[r2SCAN molecular dynamics] clean Si0.5Ge0.5(100)-p(2×2) surface with buckled dimers, one impact of a neutral 25 eV Ar atom, at normal incidence, lateral offsets 0.80 Å from Ge at the top and 1.81 Å from Ge 1.5 Å down from the top, surface at 0 K (remark: not checked against measurements; one trajectory, not a mean): number of new bonds in the slab between the atoms that remain, after relaxing = 5